DFT results

Crystal & Case & Theory & Remark & ⟨d⟩ before modification (intact back bonds to F and N, surface Al receiving 1 added F) [Å] \\
\hline
AlN(0001) with F at three quarters of a monolayer relative to top Al, after HF adsorption of 8.0 per nm² & 1.00 nm² cell & r2SCAN+rVV10 & a rebuilt layer, which a real surface needn't reach; the polar slab has an unscreened field & 1.877 \\